{"formula": "4H-GaAs", "sg": "No. 186", "xc": "hybrid DFT (HSE06)", "n-channel DIBL coefficient [mV/V]": 45, "electron mobility along the channel [cm²/(V s)]": 7110, "POP scattering rate for electrons in the channel [per ps]": 3.4, "subthreshold swing (SS) of the n-channel transistor [mV per decade]": 67}